Simulation summary

- a-InGaZnO4 (cooling rate 3 K/ps), O atom (bonded to 2 In, 1 Ga and 1 Zn at 1.98 to 2.20 Å), pristine, quenched model 1: r2SCAN with semicore states (remark: such values missed their lab check; a learned potential made the glass) ¹⁷O quadrupolar coupling constant C_Q 4.16 MHz